Task: estimate the r2SCAN+rVV10 result for Sr4Ge4SeS7 (space group P21).
Answer: formation energy with respect to competing phases 31 meV per atom

Q: What does r2SCAN give for BaPtGe$_{3}$ (space group I4mm)?
A: The room-temperature resistivity is 21.1 micro-ohm cm.

Task: estimate the r2SCAN+rVV10 result for LiICl$_{2}$ (space group R$\bar{3}$m).
Answer: mean atomic volume 26.4 Å^3/atom

Q: What does PBEsol give for NaTc$_{3}$O$_{9}$ (space group P$\bar{3}$m1)?
A: The net transport spin polarization along the majority-spin direction is 0.0 %.

Q: What does r2SCAN give for NbPdSi (space group Pnma)?
A: The mean atomic volume is 15.1 Å^3/atom.

Task: estimate the DD-RSH-CAM with spin-orbit coupling result for Li8SnO6 (space group R-3).
Answer: calculated band gap 8.10 eV

Task: estimate the HSE06 result for wolframite-type MgMoO4 (space group P2/c) (remark: without LO-TO splitting).
Answer: top zone-centre optical mode 933 cm⁻¹

Task: estimate the PBEsol result for Na$_{3}$Mg (space group Pm$\bar{3}$m).
Answer: logarithmically averaged phonon energy ħω_log 11.3 meV and electron–phonon coupling constant times mean square phonon energy 52 meV²